DFT results

Rh2Sb [#225] by LDA -> E_form -0.28 eV atom⁻¹
Ga2Cu2ZrLa [#187] by PET-MAD-S 1.6 (machine-learned potential) -> E_form -0.54 eV atom⁻¹
PdFeP [#129] by RPA@PBEsol (remark: doubtful: it includes the strain energy of another functional's geometry) -> E_form -0.43 eV atom⁻¹
In3AlN3As [Cm] by HSE06 -> E_form -0.16 eV atom⁻¹
InAu2Ta2 [#139] by BEEF-vdW -> E_form 0.05 eV atom⁻¹
Cu2HgCd2S5 [#160] by optB86b-vdW (remark: doubtful: it includes the strain energy of another functional's geometry) -> E_form -0.35 eV atom⁻¹
InAlLa6C2 [#225] by LDA -> E_form -0.17 eV atom⁻¹
Zn3AuIr2 [#123] by MS0 -> E_form -0.15 eV atom⁻¹